DFT results

PBEsol predicts that trigonal kalsilite (KAlSiO4) has a m_e* of 0.48 m_e.

LDA gives I2 S1 Sr2 [Ibam] (remark: doubtful: it relaxed to a cell whose proportions differ from the given one's by over 8%) a m_e* of 0.52 m_e.

r2SCAN+rVV10 gives ordered Ge1.5Si1.5N4 [C2] a m_e* of 0.37 m_e.

r2SCAN predicts that NaAu7O4 [C2/m] has a m_e* of 1.43 m_e.

r2SCAN gives the barium strontium zirconium oxide BaSrZr2O6 [P4/mmm] (+3.6% biaxial strain in the (001) plane) a m_e* of 0.55 m_e.

PBEsol+U gives the lead zirconium titanium oxide Pb2ZrTiO6 [Pmm2] a m_e* of 0.31 m_e.

LDA predicts that the hafnium zirconium titanium oxide HfZr2TiO8 [Pm] has a m_e* of 1.03 m_e.

rev-vdW-DF2 predicts that beta-SnS [Cmcm] (+2.4% uniaxial strain along [001]) has a m_e* of 0.21 m_e. Measurements on unstrained SnS (orthorhombic, Pnma) find an electron mass of 0.45 m_e (density-of-states).

PBE predicts that a 2D form of Bi1 Sb1 Se1 Te2 (+1.5% biaxial strain in its plane) has a m_e* of 0.09 m_e.

r2SCAN predicts that the calcium bismuth niobium oxide Ca2BiNbO6 [I4/m] has a m_e* of 0.64 m_e.

PBEsol predicts that Mg4 S1 Se1 Te2 [Pm] has a m_e* of 0.21 m_e.

PBE gives ordered Ga0.5Al1.5O3 [R3] a m_e* of 0.37 m_e.

PBE+D3 predicts that ordered In0.25Ga0.75S [P3m1] has a m_e* of 0.18 m_e.

PBE predicts that Bi1 O6 Sb1 Sr1 [P312] (at 20 GPa) has a m_e* of 0.42 m_e.

PBE gives B2 Te5 [I4/m] (remark: doubtful) a m_e* of 0.41 m_e.

PBE predicts that Ga3ScO6 [Cm] (-3.6% biaxial strain in the (001) plane, other dimensions held) has a m_e* of 0.32 m_e.

optB88-vdW gives SnGe3S4 [Pm] (remark: doubtful) a m_e* of 0.28 m_e.

RPBE gives the silver titanium fluoride Ag5Ti2F13 [C2/m] (+1.5% biaxial strain in the (001) plane) (remark: doubtful) a m_e* of 2.94 m_e.

PBE+D3(BJ) gives the indium aluminum gallium oxide In2AlGaO6 [R3] a m_e* of 0.22 m_e.

PBE gives the lithium magnesium indium oxide LiMg6InO8 [P4/mmm] (+1.5% biaxial strain in the (110) plane, other dimensions held) a m_e* of 0.36 m_e.

mBJ gives ordered CdS0.6Se0.4 [R3m] (at 2 GPa) a m_e* of 0.22 m_e.

LDA gives C2 Si1 Ti1 [P-4m2] a m_e* of 0.49 m_e.

r2SCAN+D3(BJ) predicts that Cu1 La1 O1 Se1 [P4/nmm] (-1.5% biaxial strain in the (110) plane) has a m_e* of 0.53 m_e.

PBE gives Hf1 O4 Si1 [P-3m1] (on the lattice of GeSiO4) a m_e* of 0.66 m_e.

PBE predicts that ordered Mo0.5W0.5Te2 [P-6m2] has a m_e* of 0.46 m_e.

PBEsol predicts that Be1 Cd2 S2 Se1 [P3m1] has a m_e* of 0.14 m_e.

GFN1-xTB (tight binding) predicts that B3 Ga1 N3 P1 [Pmm2] (at 2 GPa) has a m_e* of 0.63 m_e.

PBEsol predicts that spinel Sn3N4 [Fd-3m] (at 9 GPa) has a m_e* of 0.13 m_e.

PBE predicts that Ba2 I1 Sb1 [P3m1] has a m_e* of 0.76 m_e.

PBEsol predicts that the yttrium aluminum oxide YAlO3 [Imma] has a m_e* of 0.78 m_e.

LDA gives Al1 B3 N4 [Amm2] a m_e* of 0.77 m_e.

PBEsol predicts that SrCaSn2O6 [Imm2] has a m_e* of 0.35 m_e.